r2SCAN+rVV10 predicts that NEt3 adsorbed on hydroxylated monoclinic HfO2(-111), with 2.3 terminal OH and 2.3 bridging OH per nm² (molecularly adsorbed at 0.76 per nm²) has a length of the shortest adsorbate-to-surface N-Hf bond of 2.62 Å, a largest C-N bond length change upon adsorption of 0.037 Å and a largest C-H bond length change upon adsorption of -0.017 Å.